First-principles data

rev-vdW-DF2//r2SCAN+rVV10 predicts that a rearranged form of hydroxylated tetragonal SrTiO3(001), SrO-ended, with OH that bridge two Sr and lattice OH, after adsorbing 1.7 HCl per nm² (1.21 nm² cell) (remark: a rebuilt layer, which a real surface needn't reach) has a ΔE_vac vs. the unmodified surface (referenced to the potential deep in the slab) of 0.94 eV.
rev-vdW-DF2//r2SCAN+rVV10 gives OH-terminated a-SiO2 with 5.5 HF/nm² adsorbed (rearranged structure) (simulation cell with a 1.45 nm² cross-section parallel to the surface) (remark: a rebuilt layer, which a real surface needn't reach; one patch of a glass that a learned potential made) a ΔE_vac vs. the unmodified surface (referenced to the potential deep in the slab) of 0.64 eV.
HSE06//r2SCAN+rVV10 gives H-passivated 4H-SiC(0001), one H per surface Si, after H→I exchange of 9.2 atoms per nm² (simulation cell with a 0.98 nm² cross-section parallel to the surface) (remark: a rebuilt layer, which a real surface needn't reach; on the hexagonally stacked one of this polytype's two terraces; r2SCAN+rVV10 missed its lab check on level shifts) a ΔE_vac vs. the unmodified surface (referenced to the potential deep in the slab) of 0.89 eV.
rev-vdW-DF2//r2SCAN+rVV10 gives initially clean m-ZrO2(001) with 8.4 HCl/nm² adsorbed (rearranged structure) (simulation cell with a 1.07 nm² cross-section parallel to the surface) (remark: a rebuilt layer, which a real surface needn't reach) a ΔE_vac vs. the unmodified surface (referenced to the potential deep in the slab) of 0.87 eV.
RPBE//r2SCAN+rVV10 gives GaAs(110) + 3.0 F/nm² (adsorbed on the bare surface) (simulation cell with a 1.35 nm² cross-section parallel to the surface) (remark: a rebuilt layer, which a real surface needn't reach; r2SCAN+rVV10 missed its lab check on level shifts) a ΔE_vac vs. the unmodified surface (referenced to the potential deep in the slab) of 0.90 eV.
r2SCAN+rVV10 gives the clean rutile GeO2(110) surface after O → 2 Br exchange at 0.9 O sites per nm² (simulation cell with a 1.07 nm² cross-section parallel to the surface) (remark: sensitive to the slab's thickness) a ΔE_vac vs. the unmodified surface (referenced to the potential deep in the slab) of -0.07 eV.
RPBE//r2SCAN+rVV10 predicts that AlN(10-10) with 2.2 × 10¹⁴ NH2 cm⁻² replaced by Br, starting from one NH2 per top Al and one H per top N (simulation cell with a 0.93 nm² cross-section parallel to the surface) has a ΔE_vac vs. the unmodified surface (referenced to the potential deep in the slab) of 0.92 eV.
HSE06//r2SCAN+rVV10 gives initially bare InP(110), after adsorbing 8.2 I per nm² (1.47 nm² cell) (remark: a rebuilt layer, which a real surface needn't reach; r2SCAN+rVV10 missed its lab check on level shifts) a ΔE_vac vs. the unmodified surface (referenced to the potential deep in the slab) of 1.66 eV.
HSE06//r2SCAN+rVV10 predicts that the OH-terminated Si(111) face (OH:Si = 1:1 in the top layer) after 7.8 OH per nm² are replaced by Cl (simulation cell with a 1.15 nm² cross-section parallel to the surface) (remark: r2SCAN+rVV10 missed its lab check on level shifts) has a ΔE_vac vs. the unmodified surface (referenced to the potential deep in the slab) of 1.46 eV.
rev-vdW-DF2//r2SCAN+rVV10 gives diamond(100)-(2×1):H (one H on each dimer atom) with 2.0 HF/nm² adsorbed (simulation cell with a 1.01 nm² cross-section parallel to the surface) (remark: a rebuilt layer, which a real surface needn't reach; r2SCAN+rVV10 missed its lab check on level shifts) a ΔE_vac vs. the unmodified surface (referenced to the potential deep in the slab) of 0.73 eV.
rev-vdW-DF2//r2SCAN+rVV10 gives α-Al2O3(1-102) following HF adsorption on the bare surface to θ = 4.1 nm⁻² (simulation cell with a 1.22 nm² cross-section parallel to the surface) a ΔE_vac vs. the unmodified surface (referenced to the potential deep in the slab) of 1.31 eV.
RPBE//r2SCAN+rVV10 gives initially bare Si0.5Ge0.5(100)-p(2×2) with buckled dimers after adsorption of 1.6 Cl per nm² (simulation cell with a 1.23 nm² cross-section parallel to the surface) (remark: one random arrangement of the alloy; r2SCAN+rVV10 missed its lab check on level shifts) a ΔE_vac vs. the unmodified surface (referenced to the potential deep in the slab) of 0.36 eV.
r2SCAN+rVV10 gives clean hexagonal La2O3(0001) after uptake of 3.3 HF/nm² (simulation cell with a 1.20 nm² cross-section parallel to the surface) (remark: a rebuilt layer, which a real surface needn't reach) a ΔE_vac vs. the unmodified surface (referenced to the potential deep in the slab) of -1.27 eV.
rev-vdW-DF2//r2SCAN+rVV10 predicts that fluorinated HfO2(-111) (monoclinic, rearranged, with F) + 1.5 adsorbed HF per nm² (simulation cell with a 1.31 nm² cross-section parallel to the surface) (remark: a rebuilt layer, which a real surface needn't reach) has a ΔE_vac vs. the unmodified surface (referenced to the potential deep in the slab) of -0.26 eV.
HSE06//r2SCAN+rVV10 predicts that In0.5Ga0.5As(110) + 1.4 Cl/nm² (adsorbed on the bare surface) (simulation cell with a 1.46 nm² cross-section parallel to the surface) (remark: a rebuilt layer, which a real surface needn't reach; r2SCAN+rVV10 missed its lab check on level shifts; the alloy is an ordered stand-in) has a ΔE_vac vs. the unmodified surface (referenced to the potential deep in the slab) of 0.31 eV.
rev-vdW-DF2//r2SCAN+rVV10 gives initially clean amorphous InGaZnO4 with 6.0 O atoms per nm² each replaced by 2 Cl (simulation cell with a 1.16 nm² cross-section parallel to the surface) (remark: a rebuilt layer, which a real surface needn't reach; one patch of a glass that a learned potential made) a ΔE_vac vs. the unmodified surface (referenced to the potential deep in the slab) of 1.29 eV.
rev-vdW-DF2//r2SCAN+rVV10 predicts that initially bare rutile TiO2(110), after replacing 3.5 O per nm² by S (simulation cell with a 1.15 nm² cross-section parallel to the surface) (remark: sensitive to the slab's thickness) has a ΔE_vac vs. the unmodified surface (referenced to the potential deep in the slab) of 0.32 eV.
RPBE//r2SCAN+rVV10 predicts that a hydroxyl-terminated MgO(111) slab with 13.1 bridging OH per nm², modified by substituting Cl for 13.1 OH per nm² (simulation cell with a 0.92 nm² cross-section parallel to the surface) (remark: a rebuilt layer, which a real surface needn't reach) has a ΔE_vac vs. the unmodified surface (referenced to the potential deep in the slab) of 4.08 eV.
RPBE//r2SCAN+rVV10 gives GaN(0001), with OH on three in four of the top Ga atoms and H2O on the rest, after adsorbing 1.0 HF per nm² (1.05 nm² cell) (remark: a rebuilt layer, which a real surface needn't reach; the polar slab has an unscreened field; the starting surface has a lower form) a ΔE_vac vs. the unmodified surface (referenced to the potential deep in the slab) of 0.50 eV.
r2SCAN+rVV10 gives β-Ga2O3(010), fluorinated and reconstructed, carrying terminal plus bridging F after substitution of 2.2 O per nm² by 2 F apiece (simulation cell with a 1.37 nm² cross-section parallel to the surface) (remark: a rebuilt layer, which a real surface needn't reach) a ΔE_vac vs. the unmodified surface (referenced to the potential deep in the slab) of -0.18 eV.
r2SCAN+rVV10 gives β-Si3N4(10-10) with 4.5 NH2 and 4.5 NH per nm², after replacing 3.0 NH2 per nm² by F (1.32 nm² cell) a ΔE_vac vs. the unmodified surface (referenced to the potential deep in the slab) of 0.96 eV.